DFT results

We ran GGA-PBE on a neutral vacant aluminum site (site 1 of 3) in AlInN2 (P3m1) (36-atom cell) and found that its mean outward shift of the defect site's first shell of neighbours is 0.419 Å and its largest shift of a host atom is 0.463 Å.